In the lab, Al2MgO4 (spinel, Fd-3m) shows a formation enthalpy of -2299.9 kJ/mol. When CaFe2O4-type Al2MgO4 is calculated with r2SCAN+rVV10, the heat of formation is -3.24 eV per atom. We ran r2SCAN on Ge3Mg2O8 (P4_332, No. 212) and found that its heat of formation is -2.18 eV per atom. We ran r2SCAN on Sc2FeCo5Si2 (P4/mbm) and found that its heat of formation is -0.40 eV per atom. We ran r2SCAN on CsZr12Bi8N8 (R-3m) and found that its heat of formation is -1.19 eV per atom. When MnPt4 (C2/m, No. 12) is calculated with r2SCAN, the heat of formation is -0.40 eV per atom. We ran r2SCAN on GaLiMgP2 (Fdd2, No. 43) and found that its heat of formation is -0.67 eV per atom. We ran r2SCAN on AuSeTl (Cmcm, No. 63) and found that its heat of formation is -0.30 eV per atom. When Bi4C12CdGa4Hf16Ta2 (P-3m1, No. 164) is calculated with r2SCAN+rVV10, the heat of formation is -0.83 eV per atom. We ran r2SCAN on Co2Ge3Ni (P2_12_12_1, No. 19) and found that its heat of formation is -0.04 eV per atom. We ran r2SCAN+U on Cu3TiO4 (P-1) and found that its heat of formation is -1.62 eV per atom. When Rb2Te3 (Cmc2_1, No. 36) is calculated with r2SCAN+rVV10, the heat of formation is -0.87 eV per atom. We ran r2SCAN+rVV10 on GaLa3S6SeZn (P6_3, No. 173) and found that its heat of formation is -1.90 eV per atom. We ran r2SCAN on AgO4Rh2 (P2/m, No. 10) and found that its heat of formation is -0.71 eV per atom. When Mo12N21Sc4 (P-62m, No. 189) is calculated with r2SCAN, the heat of formation is -0.94 eV per atom. When AuCs2In4Tl2 (I4/mmm, No. 139) is calculated with r2SCAN+rVV10, the heat of formation is -0.23 eV per atom. We ran r2SCAN on Cu3Pt4 (P6_3/mmc, No. 194) and found that its heat of formation is -0.15 eV per atom. When Rb2Zr2Nb5O10 (I4/mmm) is calculated with r2SCAN, the heat of formation is -2.55 eV per atom. We ran revTPSS on Ti5N6 (P3) and found that its heat of formation is -1.61 eV per atom. We ran r2SCAN on Ag9Au17Gd (Imm2, No. 44) and found that its heat of formation is -0.11 eV per atom. We ran r2SCAN+U on Mn2ScSbO6 (C2/c) and found that its heat of formation is -2.43 eV per atom. We ran r2SCAN+rVV10 on ordered Cd0.25Zn0.75SnN2 (P-4, No. 81) and found that its heat of formation is -0.08 eV per atom. We ran r2SCAN+rVV10 on InS2Ta (P-6m2, No. 187) and found that its heat of formation is -0.98 eV per atom. We ran r2SCAN on filled skutterudite Fe4LaP12 and found that its heat of formation is -0.56 eV per atom. When Ca2LaO7V2 (Cmc2_1, No. 36) is calculated with r2SCAN, the heat of formation is -3.17 eV per atom.